DFT results

Sc4SiS8 (space group F-43m) by DFT (r2SCAN) -> net spin moment 0.0 μB per atom
Cr7Ge (space group #51) by DFT (r2SCAN) -> net spin moment 0.0 μB per atom
BiMgVO5 (space group #14) by r2SCAN+rVV10 -> net spin moment 0.0 μB per atom
Fe3RhO6 (space group #206) by r2SCAN+U -> net spin moment 0.0 μB per atom
Li5SbSe (space group #194) by DFT (r2SCAN) -> net spin moment 0.0 μB per atom
Ti2Ni3Bi3 (space group #151) by r2SCAN+rVV10 (remark: the magnetic order is undecided) -> net spin moment 0.0 μB per atom
LiGaP4O12 (space group Pbcn) by r2SCAN+rVV10 -> net spin moment 0.0 μB per atom
CoAlB (space group #38) by DFT (r2SCAN) -> net spin moment 0.0 μB per atom
InTiF4 (space group #62) by r2SCAN+U -> net spin moment 0.0 μB per atom
BaZnSnSe4 (space group #43) by DFT (r2SCAN) -> net spin moment 0.0 μB per atom
InGaV2O6 (space group #187) by r2SCAN+U (remark: the magnetic order is undecided) -> net spin moment 0.4 μB per atom
TaIr (space group #51) by DFT (r2SCAN) -> net spin moment 0.0 μB per atom
HfFeSi3 (space group #62) by DFT (r2SCAN) -> net spin moment 0.0 μB per atom
CaLa2MoO6 (space group #14) by DFT (r2SCAN) -> net spin moment 0.0 μB per atom
NaSrCd2GeBi (space group #11) by DFT (r2SCAN) -> net spin moment 0.0 μB per atom
Sc3FeC4 (space group #71) by DFT (r2SCAN) -> net spin moment 0.0 μB per atom
K3NaCd2Bi2O (space group #71) by DFT (r2SCAN) -> net spin moment 0.0 μB per atom
CaY2Ag2O5 (space group #14) by DFT (r2SCAN) -> net spin moment 0.0 μB per atom
Ce6Fe2Ga (space group #71) by DFT (r2SCAN) -> net spin moment 0.0 μB per atom
CoRhZrTe6 (space group #8) by r2SCAN+rVV10 -> net spin moment 0.0 μB per atom
ZrGe3 (space group #221) by DFT (r2SCAN) -> net spin moment 0.0 μB per atom
spinel CuCr2S4 by DFT (r2SCAN) -> net spin moment 0.7 μB per atom; vs experiment: saturation moment per atom = 0.654 μB (normal spinel)
FeCoAl2 (space group #74) by DFT (r2SCAN) -> net spin moment 0.0 μB per atom
MnSnVO6 (space group #14) by r2SCAN+U+rVV10 -> net spin moment 0.4 μB per atom